1. Ag2Hg [P6/mmm]: PBE+D3(BJ) (remark: without LO-TO splitting) ω_max(Γ) 157 cm-1
2. Nb2MoSi6 [C222]: MACE-MPA-0 (machine-learned potential) (remark: without LO-TO splitting) ω_max(Γ) 396 cm-1
3. FeCoF4 [Cmmm], -2.4% uniaxial strain along [010], other dimensions held: vdW-DF-C09 (remark: without LO-TO splitting) ω_max(Γ) 500 cm-1
4. magnesium arsenide [P-3m1], on the lattice of Mg3Sb2: PW91 (remark: without LO-TO splitting) ω_max(Γ) 207 cm-1
5. ordered In0.4Ga0.6P [C2]: PET-MAD-S 1.6+D3(BJ) (machine-learned potential) (remark: without LO-TO splitting) ω_max(Γ) 372 cm-1
6. ordered Sn0.5Ge0.5O2 [P21/c], +1.6% biaxial strain in the (001) plane: DFT (PBEsol) (remark: without LO-TO splitting) ω_max(Γ) 671 cm-1
7. InAlO3 [C2/m]: MACE-MPA-0 (machine-learned potential) (remark: without LO-TO splitting) ω_max(Γ) 741 cm-1
8. zinc-blende AlP [F-43m], +0.8% biaxial strain in the (001) plane: GFN1-xTB (tight binding) (remark: without LO-TO splitting) ω_max(Γ) 364 cm-1; vs expt.: unstrained AlP (zincblende, F-43m): zone-centre TO phonon = 439.4 cm⁻¹ (single crystal)
9. LaNbO3 [Pm-3m]: DFT (PBEsol) (remark: without LO-TO splitting) ω_max(Γ) 642 cm-1
10. NaLiBi2O6 [Cmmm]: MACE-MPA-0 (machine-learned potential) (remark: without LO-TO splitting) ω_max(Γ) 598 cm-1
11. HgZn3S3Te [Cm]: Stillinger-Weber (force field) (remark: without LO-TO splitting) ω_max(Γ) 439 cm-1
12. Sc2O2Te [I4/mmm]: DFT (PBEsol) (remark: without LO-TO splitting) ω_max(Γ) 557 cm-1
13. ordered InP0.75Sb0.25 [Cm]: PET-OMat-S (machine-learned potential) (remark: without LO-TO splitting) ω_max(Γ) 304 cm-1
14. ordered W0.5Mo0.5S2 [P-6m2], at 0.5 GPa: SevenNet-0+D3(BJ) (machine-learned potential) (remark: without LO-TO splitting) ω_max(Γ) 424 cm-1
15. ordered Hg0.5Zn0.5S0.5Se0.5 [P3m1], +0.8% biaxial strain in the (0001) plane: Stillinger-Weber (force field) (remark: without LO-TO splitting) ω_max(Γ) 418 cm-1
16. MoSTe [R3m], -3% biaxial strain in the (0001) plane: PBE+D3(BJ) (remark: without LO-TO splitting) ω_max(Γ) 425 cm-1